Calculations on orthorhombic Zr₂NiP [Amm2, No. 38] with r²SCAN yield a formation energy of -1.06 eV per atom. With r2SCAN+rVV10, we obtain for monoclinic BiAuS₂ [P2/c, No. 13] a formation energy of -0.25 eV per atom. Calculations on orthorhombic CsAgMgS₂ [Cmme, No. 67] with r2SCAN+rVV10 yield a formation energy of -1.20 eV per atom. Calculations on EuBrCl [Pnma] with r2SCAN+rVV10 yield a formation energy of -2.62 eV per atom. Calculations on tetragonal Sc₂FePd [P4/mmm, No. 123] with r²SCAN yield a formation energy of -0.44 eV per atom. Calculations on monoclinic Ti₂Ta₄C₃S₃ [C2/c, No. 15] with r²SCAN yield a formation energy of -1.07 eV per atom. Calculations on hexagonal Sr₂Rh₃Sb [P6₃/mmc, No. 194] with r²SCAN yield a formation energy of -0.51 eV per atom. With r²SCAN, we obtain for ZrZn2Ge2 [Cmcm] a formation energy of -0.35 eV per atom. With r2SCAN+U, we obtain for tetragonal ZnMnSnO₄ [P4₁22, No. 91] a formation energy of -1.81 eV per atom. Calculations on Sm2Zn6Ge3 [P-62m] with r²SCAN yield a formation energy of -0.48 eV per atom. Calculations on monoclinic C₅H₁₁N₃S [P2₁/c, No. 14] with r2SCAN+rVV10 yield a formation energy of -0.11 eV per atom. With r2SCAN+rVV10, we obtain for monoclinic In₃PaSn₂Te₆ [C2/m, No. 12] a formation energy of -0.46 eV per atom.